We ran a calculation of effective masses (r2SCAN on HSE06's structure, without spin-orbit coupling) on Ga2AsSeBr (Pmn21) and found that its hole effective mass in the lightest direction is 0.13 mₑ, its energy separation to the next band at the valence band maximum is 0.36 eV, its smallest vertical gap to the next band up among states near the conduction band edge is 0.51 eV, its minimum splitting between the top two valence bands near the VBM is 0.28 eV and its average effective mass of the heavier carrier (r2SCAN) is 0.34 mₑ.

When Sr2AlSbO6 (#123) is calculated with a calculation of effective masses (r2SCAN on HSE06's structure, without spin-orbit coupling), the hole effective mass in the lightest direction is 1.47 mₑ, the effective hole mass mh* along the direction of largest mass is 3.65 mₑ, the energy separation to the next band at the valence band maximum is 0.00 eV, the smallest vertical gap to the next band up among states near the conduction band edge is 2.97 eV and the minimum splitting between the top two valence bands near the VBM is 0.00 eV.

When Rb2TlH3S3 (Cm) is calculated with a calculation of effective masses (r2SCAN on HSE06's structure, without spin-orbit coupling), the hole effective mass in the lightest direction is 0.43 mₑ, the energy separation to the next band at the valence band maximum is 0.83 eV, the smallest vertical gap to the next band up among states near the conduction band edge is 1.08 eV and the minimum splitting between the top two valence bands near the VBM is 0.72 eV.

We ran a calculation of effective masses (r2SCAN on HSE06's structure, without spin-orbit coupling) on Pb2InNbO6 (#44) and found that its hole effective mass in the lightest direction is 0.48 mₑ, its effective hole mass mh* along the direction of largest mass is 1.45 mₑ, its energy separation to the next band at the valence band maximum is 0.41 eV, its smallest vertical gap to the next band up among states near the conduction band edge is 0.60 eV and its minimum splitting between the top two valence bands near the VBM is 0.28 eV.

We ran a calculation of effective masses (r2SCAN on HSE06's structure, without spin-orbit coupling) on SbB3O6 (#5) and found that its hole effective mass in the lightest direction is 1.49 mₑ, its effective hole mass mh* along the direction of largest mass is 27.91 mₑ, its energy separation to the next band at the valence band maximum is 1.15 eV, its smallest vertical gap to the next band up among states near the conduction band edge is 1.65 eV and its minimum splitting between the top two valence bands near the VBM is 0.82 eV.

When RbH (#194) is calculated with a calculation of effective masses (r2SCAN on HSE06's structure, without spin-orbit coupling), the hole effective mass in the lightest direction is 0.50 mₑ, the effective hole mass mh* along the direction of largest mass is 5.51 mₑ, the energy separation to the next band at the valence band maximum is 1.85 eV, the smallest vertical gap to the next band up among states near the conduction band edge is 2.78 eV and the minimum splitting between the top two valence bands near the VBM is 1.24 eV.

When SrCaSn2O6 (R3) is calculated with a calculation of effective masses (r2SCAN on HSE06's structure, without spin-orbit coupling), the hole effective mass in the lightest direction is 3.28 mₑ, the effective hole mass mh* along the direction of largest mass is 5.86 mₑ, the energy separation to the next band at the valence band maximum is 0.22 eV, the smallest vertical gap to the next band up among states near the conduction band edge is 3.39 eV and the minimum splitting between the top two valence bands near the VBM is 0.02 eV.

We ran a calculation of effective masses (r2SCAN on HSE06's structure, without spin-orbit coupling) on Na3SbSeS3 (#160) and found that its hole effective mass in the lightest direction is 1.10 mₑ, its effective hole mass mh* along the direction of largest mass is 1.76 mₑ, its energy separation to the next band at the valence band maximum is 0.00 eV, its smallest r2SCAN-calculated vertical energy difference between the electron band and the next band near the CB edge is 1.91 eV, its minimum splitting between the top two valence bands near the VBM is 0.00 eV and its absolute CBM offset between spin channels is 0.00 eV.

We ran a calculation of effective masses (r2SCAN on HSE06's structure, without spin-orbit coupling) on Li5AgAs2 (#115) and found that its hole effective mass in the lightest direction is 0.31 mₑ, its effective hole mass mh* along the direction of largest mass is 0.38 mₑ, its energy separation to the next band at the valence band maximum is 0.00 eV, its smallest vertical gap to the next band up among states near the conduction band edge is 0.00 eV, its minimum splitting between the top two valence bands near the VBM is 0.00 eV and its average effective mass of the heavier carrier (r2SCAN) is 0.33 mₑ.

We ran a calculation of effective masses (r2SCAN on HSE06's structure, without spin-orbit coupling) on Cd2ZnTeO6 (R3) and found that its hole effective mass in the lightest direction is 4.02 mₑ, its effective hole mass mh* along the direction of largest mass is 8.71 mₑ, its energy separation to the next band at the valence band maximum is 0.10 eV, its smallest vertical gap to the next band up among states near the conduction band edge is 4.19 eV and its minimum splitting between the top two valence bands near the VBM is 0.00 eV.

We ran r2SCAN+D4 on Ge2Cl (#164) and found that its hole effective mass in the lightest direction is 0.32 mₑ, its effective hole mass mh* along the direction of largest mass is 9.10 mₑ, its energy separation to the next band at the valence band maximum is 0.00 eV and its average in-plane me* is 0.08 mₑ.

When TlCuZrSe3 (Cmcm) is calculated with a calculation of effective masses (r2SCAN on HSE06's structure, without spin-orbit coupling), the hole effective mass in the lightest direction is 0.23 mₑ, the effective hole mass mh* along the direction of largest mass is 37.3 mₑ, the energy separation to the next band at the valence band maximum is 0.31 eV, the smallest vertical gap to the next band up among states near the conduction band edge is 0.03 eV, the minimum splitting between the top two valence bands near the VBM is 0.24 eV and the absolute CBM offset between spin channels is 0.00 eV.

When AlSbO4 (#65) is calculated with a calculation of effective masses (r2SCAN on HSE06's structure, without spin-orbit coupling), the hole effective mass in the lightest direction is 1.06 mₑ, the effective hole mass mh* along the direction of largest mass is 1.77 mₑ, the energy separation to the next band at the valence band maximum is 0.69 eV, the smallest vertical gap to the next band up among states near the conduction band edge is 3.54 eV and the minimum splitting between the top two valence bands near the VBM is 0.60 eV.

When SnSiO4 (#141) is calculated with a calculation of effective masses (r2SCAN on HSE06's structure, without spin-orbit coupling), the hole effective mass in the lightest direction is 1.87 mₑ, the effective hole mass mh* along the direction of largest mass is 5.93 mₑ, the energy separation to the next band at the valence band maximum is 0.34 eV, the smallest vertical gap to the next band up among states near the conduction band edge is 1.94 eV and the minimum splitting between the top two valence bands near the VBM is 0.26 eV.

When berndtite (SnS2) (#164) is calculated with a calculation of effective masses (r2SCAN on HSE06+D3's structure, without spin-orbit coupling), the hole effective mass in the lightest direction is 0.31 mₑ, the effective hole mass mh* along the direction of largest mass is 4.14 mₑ, the energy separation to the next band at the valence band maximum is 0.61 eV, the smallest vertical gap to the next band up among states near the conduction band edge is 3.14 eV, the minimum splitting between the top two valence bands near the VBM is 0.21 eV and the absolute CBM offset between spin channels is 0.00 eV.

We ran a calculation of effective masses (r2SCAN on HSE06+D3's structure, without spin-orbit coupling) on YGaSe3 (#36) and found that its hole effective mass in the lightest direction is 0.40 mₑ, its effective hole mass mh* along the direction of largest mass is 1.42 mₑ, its energy separation to the next band at the valence band maximum is 0.09 eV, its smallest vertical gap to the next band up among states near the conduction band edge is 0.12 eV, its minimum splitting between the top two valence bands near the VBM is 0.03 eV and its absolute CBM offset between spin channels is 0.00 eV.